Relaxed structures from a DFT study of Sc on Ga's site in Ga7AlAs8 (F-43m)

They can include metastable forms and reference structures, such as a clean host or a free molecule. Learned potentials proposed many of the starting structures, and made any amorphous part.

A periodic cell (Al4As32Ga27Sc), relaxed in r2SCAN:
64
Lattice="0 11.3396 0 -11.3396 0 0 0 0 11.3396" pbc="T T T"
Sc -0.054 11.286 0.049
As -7.081 1.421 1.413
As -9.92 4.258 1.413
As -4.268 4.273 1.419
As -7.067 7.073 1.419
As -1.415 7.09 1.409
As -4.25 9.925 1.41
As -1.505 1.525 1.5
As -9.814 9.835 1.501
Ga -5.67 2.838 2.831
Ga -8.502 5.67 2.831
Ga -2.834 5.682 2.831
Ga -5.658 8.506 2.831
Ga -8.468 0.005 2.862
Ga -2.864 0.011 2.859
Ga -11.335 2.87 2.862
Ga -11.329 8.476 2.858
As -7.087 4.253 4.25
As -1.414 9.925 4.245
As -9.927 1.412 4.253
As -4.273 1.421 4.269
As -1.422 4.272 4.263
As -9.919 7.067 4.269
As -4.258 7.082 4.254
As -7.068 9.918 4.263
Ga -5.678 0.003 5.673
Ga -8.505 2.835 5.662
Ga -2.835 2.839 5.666
Ga -11.337 5.661 5.672
Al -5.674 5.666 5.67
Ga -8.501 8.505 5.666
Ga -2.834 8.506 5.653
Al -0.004 11.336 5.67
As -7.083 1.422 7.079
As -1.418 1.421 7.079
As -9.917 4.257 7.079
As -4.253 4.254 7.083
As -7.086 7.087 7.083
As -1.422 7.07 7.061
As -9.919 9.922 7.079
As -4.269 9.918 7.061
Ga -8.491 0.007 8.487
Ga -2.868 0.003 8.463
Ga -11.333 2.85 8.486
Ga -5.666 2.835 8.501
Ga -8.504 5.674 8.501
Ga -2.834 5.67 8.498
Ga -11.337 8.472 8.462
Ga -5.669 8.505 8.498
As -1.505 9.835 9.81
As -4.257 1.412 9.922
As -9.882 1.458 9.879
As -7.082 4.257 9.914
As -1.419 4.256 9.915
As -9.928 7.083 9.922
As -4.274 7.065 9.916
As -7.084 9.921 9.915
Ga -8.49 2.85 11.329
Ga -2.869 2.871 11.332
Ga -5.678 5.662 11.335
Al -0.004 5.666 11.338
Ga -8.469 8.472 11.332
Ga -2.864 8.476 11.323
Al -5.674 11.335 11.338

A periodic cell (Al4As32Ga27Sc), relaxed in r2SCAN:
64
Lattice="0 11.3396 0 -11.3396 0 0 0 0 11.3396" pbc="T T T"
As -1.496 1.341 1.308
As -7.078 1.421 1.408
As -9.874 4.302 1.367
As -4.243 4.258 1.409
As -7.079 7.097 1.41
As -1.413 7.093 1.409
As -9.914 9.928 1.411
As -4.269 9.904 1.41
Ga -5.664 2.841 2.826
Ga -8.486 5.689 2.824
Ga -2.863 5.717 2.831
Ga -11.336 8.511 2.827
Ga -5.668 8.497 2.832
Ga -8.461 11.317 2.83
Ga -2.857 11.315 2.815
Sc -0.028 2.784 2.883
As -4.245 1.424 4.244
As -7.078 4.26 4.247
As -9.917 7.096 4.249
As -1.409 9.931 4.245
As -9.817 1.319 4.348
As -1.495 4.36 4.326
As -4.271 7.102 4.262
As -7.062 9.909 4.252
Ga -5.658 0.006 5.662
Ga -8.461 2.837 5.69
Ga -2.857 2.854 5.692
Ga -11.336 5.708 5.695
Al -5.672 5.67 5.673
Ga -8.497 8.509 5.667
Ga -2.831 8.516 5.659
Al -11.322 11.304 5.704
As -7.063 1.415 7.099
As -1.409 1.423 7.077
As -9.915 4.256 7.08
As -4.269 4.259 7.103
As -7.083 7.091 7.085
As -1.42 7.109 7.097
As -9.915 9.898 7.109
As -4.248 9.928 7.082
Ga -8.499 0 8.498
Ga -2.83 0.009 8.492
Ga -11.336 2.839 8.498
Ga -5.67 2.838 8.509
Ga -8.502 5.678 8.501
Ga -2.831 5.674 8.499
Ga -11.333 8.496 8.511
Ga -5.665 8.51 8.5
As -9.917 1.418 9.913
As -4.273 1.407 9.902
As -7.078 4.259 9.912
As -1.412 4.26 9.912
As -9.923 7.088 9.92
As -4.25 7.089 9.919
As -7.085 9.924 9.918
As -1.42 9.908 9.899
Ga -8.487 2.845 11.319
Ga -2.862 2.836 11.288
Al -11.33 5.679 11.328
Ga -5.667 5.674 11.336
Ga -8.502 8.505 11.329
Ga -2.832 8.507 11.335
Ga -11.337 11.311 11.299
Al -5.671 11.334 11.338

A periodic cell (Al8As64Ga55Sc), relaxed in r2SCAN:
128
Lattice="-11.3396 0 11.3396 0 11.3396 11.3396 -11.3396 11.3396 0" pbc="T T T"
Ga -5.668 5.668 0
As -1.49 1.344 1.344
As -4.253 4.252 1.421
As -7.085 7.085 1.416
As -9.921 9.917 1.416
Ga -8.503 5.668 2.834
Ga -2.862 5.699 2.842
Ga -8.478 11.313 2.836
As -4.254 1.418 4.253
As -7.085 4.256 4.255
As -1.494 4.327 4.33
As -9.919 7.087 4.255
As -4.271 7.102 4.257
As -12.755 9.921 4.253
As -7.073 9.906 4.253
As -9.842 12.679 4.33
Ga -5.67 -0.001 5.67
Ga -8.504 2.835 5.666
Ga -2.862 2.839 5.7
Ga -11.337 5.669 5.67
Al -5.671 5.669 5.672
Ga -0.006 5.696 5.698
Ga -14.171 8.503 5.667
Ga -8.504 8.504 5.676
Al -11.332 11.319 5.688
Ga -5.668 11.336 5.671
Ga -8.476 14.172 5.696
As -7.087 1.417 7.085
As -9.919 4.253 7.089
As -4.27 4.254 7.103
As -12.755 7.085 7.087
As -7.084 7.085 7.086
As -1.419 7.103 7.105
As -15.589 9.921 7.087
As -9.925 9.912 7.098
As -4.252 9.921 7.088
As -12.754 12.756 7.086
As -7.072 12.754 7.103
As -9.923 15.592 7.091
Ga -14.171 5.666 8.505
Ga -8.504 5.673 8.504
Ga -17.009 8.504 8.504
Ga -11.339 8.505 8.504
Ga -5.672 8.504 8.505
Ga -14.171 11.341 8.505
Ga -8.504 11.332 8.505
Ga -2.835 11.34 8.504
Ga -17.007 14.169 8.507
Ga -11.342 14.173 8.508
Ga -14.176 17.007 8.507
As -9.922 1.415 9.919
As -12.753 4.252 9.924
As -7.074 4.251 9.909
As -15.591 7.086 9.922
As -9.924 7.099 9.91
As -4.253 7.087 9.923
As -18.424 9.923 9.923
As -12.756 9.922 9.923
As -7.085 9.923 9.924
As -1.418 9.907 9.909
As -15.59 12.754 9.925
As -9.919 12.754 9.921
As -4.269 12.753 9.91
As -12.756 15.595 9.923
As -7.087 15.592 9.923
As -9.922 18.424 9.924
Al -11.331 5.691 11.317
Ga -14.172 8.503 11.342
Ga -8.504 8.504 11.336
Al -17.005 11.337 11.338
Ga -11.337 11.338 11.339
Al -5.67 11.336 11.339
Ga -0.004 11.313 11.316
Ga -19.817 14.171 11.315
Ga -14.172 14.174 11.338
Ga -8.504 14.174 11.341
Ga -2.86 14.169 11.312
Ga -17.007 17.007 11.34
Al -11.338 17.009 11.339
Ga -14.176 19.842 11.342
As -9.839 4.333 12.675
As -12.754 7.084 12.757
As -7.072 7.101 12.756
As -15.589 9.924 12.754
As -9.92 9.92 12.757
As -4.267 9.909 12.757
As -18.42 12.753 12.755
As -12.755 12.756 12.757
As -7.084 12.753 12.752
As -15.59 15.592 12.757
As -9.921 15.594 12.755
As -12.755 18.425 12.752
Ga -17.006 8.507 14.168
Ga -11.342 8.506 14.175
Ga -14.173 11.337 14.175
Ga -8.504 11.343 14.173
Ga -2.859 11.313 14.171
Sc -22.67 14.177 14.176
Ga -17.007 14.173 14.175
Ga -11.336 14.176 14.173
Ga -5.674 14.174 14.175
Ga -19.816 17.035 14.175
Ga -14.172 17.012 14.174
Ga -17.006 19.843 14.18
Ga -11.341 19.841 14.175
As -9.924 7.089 15.595
As -12.757 9.923 15.595
As -7.088 9.923 15.592
As -15.592 12.753 15.595
As -9.924 12.756 15.593
As -18.421 15.593 15.593
As -12.756 15.592 15.593
As -15.591 18.424 15.595
Ga -14.175 8.506 17.008
Al -11.339 11.339 17.008
Ga -14.173 14.174 17.011
Al -17.006 17.008 17.01
Ga -19.843 19.845 17.012
As -9.921 9.925 18.424
As -12.756 12.752 18.425
As -15.589 15.595 18.425
As -18.423 18.425 18.424
Ga -17.005 14.18 19.843
Ga -11.342 14.174 19.842
Ga -19.842 17.012 19.845
Ga -22.67 19.846 19.844
Ga -19.842 22.676 19.842
Ga -19.841 19.842 22.676

A periodic cell (Al4As32Ga27Sc), relaxed in HSE06:
64
Lattice="0 11.3396 0 -11.3396 0 0 0 0 11.3396" pbc="T T T"
Al -5.674 11.338 0.002
As -1.487 1.348 1.319
As -7.082 1.425 1.41
As -9.876 4.296 1.371
As -4.248 4.258 1.412
As -7.076 7.098 1.409
As -1.409 7.092 1.409
As -9.918 9.923 1.411
As -4.269 9.905 1.408
Ga -5.664 2.84 2.829
Ga -8.486 5.689 2.818
Ga -2.858 5.708 2.829
Ga -11.335 8.508 2.831
Ga -5.669 8.5 2.832
Ga -8.469 11.316 2.826
Ga -2.858 11.317 2.813
Sc -0.024 2.789 2.876
As -4.243 1.423 4.245
As -7.082 4.259 4.243
As -9.915 7.09 4.247
As -1.409 9.935 4.243
As -9.826 1.329 4.338
As -1.486 4.347 4.319
As -4.269 7.098 4.257
As -7.067 9.912 4.252
Ga -5.657 0.005 5.664
Ga -8.47 2.842 5.69
Ga -2.858 2.854 5.691
Ga -11.335 5.705 5.692
Al -5.672 5.666 5.67
Ga -8.501 8.507 5.668
Ga -2.828 8.513 5.656
Al -11.322 11.309 5.698
As -7.068 1.417 7.096
As -1.408 1.424 7.072
As -9.917 4.259 7.084
As -4.27 4.258 7.102
As -7.082 7.088 7.082
As -1.417 7.108 7.097
As -9.918 9.903 7.106
As -4.243 9.926 7.08
Ga -8.5 0.001 8.502
Ga -2.829 0.011 8.492
Ga -11.335 2.838 8.498
Ga -5.668 2.834 8.509
Ga -8.503 5.678 8.504
Ga -2.831 5.673 8.501
Ga -11.331 8.496 8.512
Ga -5.665 8.509 8.497
As -9.916 1.422 9.916
As -4.268 1.409 9.911
As -7.077 4.258 9.909
As -1.41 4.259 9.916
As -9.928 7.084 9.924
As -4.251 7.09 9.918
As -7.081 9.924 9.919
As -1.418 9.912 9.9
Ga -8.487 2.848 11.319
Ga -2.859 2.84 11.299
Al -11.329 5.674 11.334
Ga -5.668 5.672 11.334
Ga -8.503 8.504 11.33
Ga -2.83 8.507 11.335
Ga -11.334 11.315 11.303

A periodic cell (Al4As32Ga27Sc), relaxed in DD-RSH-CAM with forces of up to 0.10 eV/Å left:
64
Lattice="0 11.3396 0 -11.3396 0 0 0 0 11.3396" pbc="T T T"
Al -5.674 11.337 0.004
As -1.481 1.354 1.324
As -7.08 1.424 1.407
As -9.885 4.294 1.373
As -4.247 4.258 1.412
As -7.077 7.096 1.409
As -1.406 7.091 1.407
As -9.919 9.924 1.411
As -4.27 9.909 1.407
Ga -5.663 2.84 2.829
Ga -8.49 5.686 2.819
Ga -2.856 5.707 2.828
Ga -11.334 8.508 2.831
Ga -5.67 8.499 2.832
Ga -8.471 11.318 2.825
Ga -2.856 11.32 2.814
Sc -0.022 2.789 2.876
As -4.242 1.424 4.245
As -7.08 4.262 4.244
As -9.914 7.09 4.246
As -1.406 9.938 4.244
As -9.834 1.328 4.338
As -1.479 4.342 4.313
As -4.272 7.094 4.26
As -7.068 9.913 4.251
Ga -5.657 0.006 5.663
Ga -8.472 2.842 5.688
Ga -2.855 2.854 5.688
Ga -11.334 5.703 5.691
Al -5.673 5.665 5.671
Ga -8.502 8.508 5.666
Ga -2.828 8.513 5.656
Al -11.324 11.308 5.699
As -7.069 1.418 7.095
As -1.405 1.423 7.069
As -9.917 4.258 7.083
As -4.27 4.26 7.099
As -7.08 7.086 7.079
As -1.417 7.107 7.096
As -9.92 9.905 7.104
As -4.243 9.926 7.08
Ga -8.501 0.002 8.501
Ga -2.828 0.012 8.492
Ga -11.334 2.838 8.498
Ga -5.669 2.835 8.51
Ga -8.504 5.678 8.504
Ga -2.831 5.673 8.501
Ga -11.331 8.496 8.513
Ga -5.664 8.509 8.498
As -9.916 1.423 9.916
As -4.27 1.406 9.915
As -7.078 4.257 9.91
As -1.407 4.261 9.917
As -9.931 7.08 9.928
As -4.251 7.09 9.918
As -7.079 9.927 9.921
As -1.417 9.913 9.9
Ga -8.49 2.848 11.321
Ga -2.857 2.841 11.301
Al -11.331 5.672 11.336
Ga -5.668 5.671 11.335
Ga -8.504 8.504 11.331
Ga -2.831 8.507 11.334
Ga -11.333 11.317 11.304
